| compound | symmetry | case | method | atomic volume [Å³ per atom] |
|---|---|---|---|---|
| tetragonal CdB2O4 | I4/m | -1.2% axial strain in the [001] direction | r2SCAN | 10.1 |
| Ru4Si3Ge | R3 | -1.2% uniaxial strain along [1-100] | HSE06 | 13.1 |
| rhombohedral Nb4N3 | R-3m | - | PBEsol | 11.7 |
| orthorhombic HfZr2N | Immm | - | r2SCAN | 18.1 |